Simulation summary

Crystal	Symmetry	Case	Theory	Remark	Result
AgAuLa2Mg4	Amm2, no. 38	Sn substitutional on Mg (next to 2 Ag, 1 Au, 5 La and 4 Mg), on 1 of 16 sublattice sites	r2SCAN+SOC	doubtful: it includes the strain energy of another functional's geometry	substitution energy E_sub -0.65 eV
As2BiSeY4	P2/m, no. 10	neutral As vacancy (site 1 of 2), relative to the pure elements, supercell of 32 atoms	r2SCAN+D3(BJ)-ATM	-	defect formation energy 4.54 eV
Al8NiZr2	P4/mmm, no. 123	neutral Al on the Zr site, 33 atoms/cell	AM05	-	density of states within about 0.4 eV of the Fermi energy 0.370 states/eV per atom
NbCrCo	Amm2	-	r2SCAN	-	a-axis length 7.984 Å; b lattice parameter 4.794 Å; c 8.162 Å
Ag3Mg4Sn	R-3m, no. 166	-	r2SCAN	-	a-axis length 4.750 Å; c 23.75 Å
HfS2Se2Ta	P2/m, no. 10	2D form, 1-layer slab	r2SCAN+rVV10	doubtful	workfunction 5.06 eV
ordered CdS0.5Se0.5(110) surface	I41/amd, no. 141	film thickness 7.8 Å	r2SCAN	-	ionization potential (IP) 5.31 eV
MoNb(100) surface	P4/nmm, no. 129	film thickness 4.5 Å	PET-OMAD-S (machine-learned potential)	-	surface energy per unit area 2.55 J m-2
La2P2PdPt	P-6m2, no. 187	neutral Ar in an interstitial position, relative to the pure elements, supercell of 24 atoms	PBEsol	-	defect formation energy 5.25 eV
InNi6PdSbSn3	Pmm2, no. 25	-	PET-OMat-S (machine-learned potential)	-	cell volume per atom 17.0 Å^3/atom
Ge3HfN8Si2	C2/m, no. 12	-	N12-SX	-	calculated largest energy gap near the Fermi level 2.527 eV; calculated ε(lowest unoccupied) − ε(highest occupied) 2.527 eV
CN4VW4	P3m1, no. 156	neutral W on the vanadium site, relative to the pure elements, supercell of 40 atoms	HSE06	doubtful: it includes the strain energy of another functional's geometry	defect formation energy 2.25 eV
orthorhombic CuGeO3	-	Bi substitutional on Ge, doped with 12.5% bismuth	r2SCAN+D3(BJ)	not the ground state	total magnetic moment per cell 7 μ_B; maximum spin magnetic moment on a single atom 0.708 μ_B
ordered CuI0.5Cl0.5	P-4m2, no. 115	-	PBEsol	-	Γ-point frequency of the computational cell's topmost phonon branch 217.8 1/cm
ZrS2I2	C2/m	sheet, 4 layers	MACE-MPA-0+D3(BJ) (machine-learned potential)	-	cleavage energy 0.26 J m-2
Pt7Ag6	R-3m	(10-11) surface, 4.5 Å film	HSE06	doubtful: it includes the strain energy of another functional's geometry	surface energy per unit area 1.40 J m-2
SrTe3	P-421m	(100) surface, 11.6 Å film	PET-OMat-S (machine-learned potential)	-	surface energy per unit area 0.12 J m-2
GaAlNP	Pmc21	-	MACE-MPA-0 (machine-learned potential)	-	cell volume per atom 15.4 Å^3/atom
Tl2Cu2SnSe4	Fmm2	neutral Sn-on-Se antisite (site 1 of 2), 36-atom cell, from the pure elements	PBEsol	-	defect formation energy 1.33 eV
Au3Pd	Pmm2, no. 25	neutral Au vacancy (site 1 of 3), supercell size: 32 atoms, chemical potential limit: Pd-rich	r2SCAN	-	defect formation energy 0.57 eV
Co2Pt	C2/m, no. 12	-	PBEsol+SOC	-	magnetic moment per atom 1.24 μ_B/atom
TaNb2W8	C2/m	-	r2SCAN	-	minimum nearest-neighbour distance 2.742 Å
ordered ZnS0.4Se0.2Te0.4	I-4m2, no. 119	neutral S vacancy, 30 atoms/cell	HSE06	-	calculated largest energy gap near the Fermi level 2.296 eV; calculated ε(lowest unoccupied) − ε(highest occupied) 2.296 eV
BiIn2Sb3Te9	Cm, no. 8	2D form, 1-layer slab	SevenNet-l3i5 (machine-learned potential)	doubtful: it includes the strain energy of another functional's geometry	formation enthalpy -0.19 eV atom⁻¹